DFT results

compound & symmetry & functional & spin moment per Gd atom [Bohr magnetons] \\
\hline
GdPd & Cmcm, #63 & r2SCANh & 7.18 \\
GdCd₄O(BO₃)₃ & Cm, #8 & BLYP & 6.78 \\